First-principles data

When CsInF3 (Fm-3m) is calculated with r2SCAN+rVV10, the density is 5.01 g/cm³ and the cohesive energy is 3.98 eV/atom.

When RbHTeO3 (P1, #1) is calculated with r2SCAN, the density is 3.97 g/cm³ and the cohesive energy is 3.64 eV/atom.

We ran PBEsol on Pt2TiMg (Fm-3m, #225) and found that its density is 12.46 g/cm³ and its states at Fermi level is 0.69 per eV per atom.

In experiments on KCuZnTe2 (tetragonal, I4/mmm), the density is 5.172 g/cm³ (X-ray density). We ran r2SCAN+rVV10 on KCuZnTe2 (I-4m2) and found that its density is 5.30 g/cm³, its energy above competing phases is 32 meV/atom and its cohesive energy is 2.97 eV/atom.

We ran r2SCAN on Pt4Se3Br2 (I-4m2, #119) and found that its density is 9.15 g/cm³.

When Ni2BaP2 (I4/mmm, #139) is calculated with r2SCAN+rVV10, the density is 5.81 g/cm³, the energy above competing phases is -4 meV/atom, the cohesive energy is 4.72 eV/atom and the states at Fermi level is 0.66 per eV per atom.

When Ga2Mg2Li (P4/m, #83) is calculated with PBEsol, the density is 3.62 g/cm³ and the states at Fermi level is 0.32 per eV per atom.

We ran r2SCAN on Al8CdAg (P-3m1, #164) and found that its density is 4.35 g/cm³, its energy above competing phases is 37 meV/atom, its cohesive energy is 3.24 eV/atom and its states at Fermi level is 0.36 per eV per atom.

When Ir2ZrMg (P4/mmm, #123) is calculated with r2SCAN, the density is 12.78 g/cm³, the energy above competing phases is 38 meV/atom, the cohesive energy is 6.21 eV/atom and the states at Fermi level is 0.17 per eV per atom.

We ran r2SCAN+rVV10 on AlNbSc2C (P4/mmm, #123) and found that its density is 4.33 g/cm³, its energy above competing phases is 107 meV/atom, its cohesive energy is 5.87 eV/atom and its states at Fermi level is 0.50 per eV per atom.

When NaHoTi2O6 (Pmc21) is calculated with r2SCAN, the density is 5.75 g/cm³ and the energy above competing phases is -27 meV/atom.

When ScNaAs2O7 (C2, #5) (without spin polarization) is calculated with r2SCAN, the density is 3.81 g/cm³ and the cohesive energy is 4.91 eV/atom.

When Pt3C2O2 (P-31m) is calculated with PBEsol, the density is 9.42 g/cm³ and the states at Fermi level is 0.28 per eV per atom.

When GaSiS (R-3m, #166) is calculated with r2SCAN+rVV10, the density is 3.37 g/cm³, the energy above competing phases is 27 meV/atom and the cohesive energy is 4.13 eV/atom.

When Hg2BaLi5 (R-3m, #166) is calculated with r2SCAN, the density is 5.26 g/cm³, the energy above competing phases is 51 meV/atom, the cohesive energy is 1.60 eV/atom and the states at Fermi level is 0.41 per eV per atom.

When As2O (Pmn21) is calculated with rev-vdW-DF2, the density is 5.03 g/cm³ and the energy above competing phases is 215 meV/atom.

We ran r2SCAN+D4 on PtN4Cl4 (I4/m) and found that its density is 2.86 g/cm³ and its energy above competing phases is 157 meV/atom.

When Sc2TcH2 (I4/mmm) is calculated with r2SCAN, the density is 5.10 g/cm³, the cohesive energy is 4.18 eV/atom and the states at Fermi level is 0.517 per eV per atom.

We ran r2SCAN+rVV10 on Cs2CaF4 (I4/mmm) and found that its density is 4.33 g/cm³, its energy above competing phases is -1 meV/atom and its cohesive energy is 4.59 eV/atom.

We ran r2SCAN on AlSrHO2 (P4/mmm, #123) and found that its density is 4.67 g/cm³ and its cohesive energy is 5.14 eV/atom.

When CuLi2BSb2 (P-4m2, #115) is calculated with r2SCAN, the density is 5.58 g/cm³, the energy above competing phases is 245 meV/atom, the cohesive energy is 3.15 eV/atom and the states at Fermi level is 0.08 per eV per atom.

We ran r2SCAN on AlPtO2 (P6_3/mmc, #194) and found that its density is 10.18 g/cm³, its energy above competing phases is -7 meV/atom, its cohesive energy is 5.94 eV/atom and its states at Fermi level is 0.12 per eV per atom.

When Bi2GeO5 (Cmc2_1, #36) is calculated with r2SCAN, the density is 8.08 g/cm³, the energy above competing phases is 8 meV/atom and the cohesive energy is 4.36 eV/atom.

When Lu2Ir2B (Immm) is calculated with PBEsol, the density is 14.65 g/cm³ and the states at Fermi level is 0.45 per eV per atom.